Calculated properties

monoclinic hafnium dioxide (space group P2_1/c, monoclinic), S–Y defect pair (SO–YHf), q = +3, 3-fold coordinated O site, host O–Hf bond lengths 2.04–2.14 Å by r2SCAN meta-GGA → Bader charge of O (one atom 4.3 Å from the defect's centre) -1.33 e, Bader charge of Hf (one atom 4.5 Å from the defect's centre) 2.66 e, Bader charge of O (one atom 4.6 Å from the defect's centre) -1.32 e
hydroxylated β-Ga2O3(010) at a terminal OH coverage of 5.8 nm⁻² and a bridging OH coverage of 5.8 nm⁻², O atom (bonded to O and Ga of the surface; accepting an H bond from O) of reacted atomic O (turned into HO2 (with OH from the slab, on Ga)), surface coverage 0.73 nm⁻² by r²SCAN on r²SCAN+rVV10 geometries (remark: other products may be lower) → Bader charge of O (ground state) -0.63 e
hydroxylated hexagonal La2O3(0001), with 10.0 OH per nm², surface O atom (bonded to 2 H and 2 La; donating an H bond to F, donating an H bond to O; 0.2 Å above the adsorbate-free surface's top heavy atom) beside intact adsorbed MoF6, coverage 0.83 per nm² by r²SCAN on r²SCAN+rVV10 geometries (remark: one of several forms of this termination; the surface is metastable, as it has a lower form; a bond of the surface opens) → Bader charge of O (ground state) -1.36 e
clean monoclinic ZrO2(-111) slab, O atom (bonded to O, and to O of the surface) of intact adsorbed O3, surface coverage 0.75 nm⁻² by r²SCAN on r²SCAN+rVV10 geometries → Bader charge of O (ground state) 0.00 e
α-cristobalite SiO2(101) with 4.9 single silanols per nm², O atom (in C3H9O2Si; bonded to C and Si; accepting an H bond from O; one of 2 alike) of the adsorbed product of the step O-H* + SiMe(OMe)3 → O-SiMe(OMe)2* + MeOH, coverage 0.61 per nm² by r²SCAN on r²SCAN+rVV10 geometries (remark: the product may have lower forms) → Bader charge of O (ground state) -1.39 e, Bader charge of O (with the core hole, counting its charge) -0.78 e, adsorbate's gain of Bader electrons with the core hole (which overstates the charge transfer) 0.11, range of the initial-state O 1s shifts over the like atoms (highest less lowest) 0.09 eV
hydroxylated α-Al2O3(0001) slab carrying 15.3 bridging OH groups per square nanometer of surface, O atom (in Cl3HOW; bonded to H and W; accepting an H bond from O) of the adsorbed product of the step O-WCl4* + H2O → O-WCl3(OH)* + HCl (earlier: WCl5 binds at O-H and loses Cl as HCl), surface coverage 0.73 nm⁻² by r²SCAN on r²SCAN+rVV10 geometries (remark: the product may have lower forms) → Bader charge of O (ground state) -1.13 e, Bader charge of O (with the core hole, counting its charge) -0.76 e, adsorbate's gain of Bader electrons with the core hole (which overstates the charge transfer) 0.24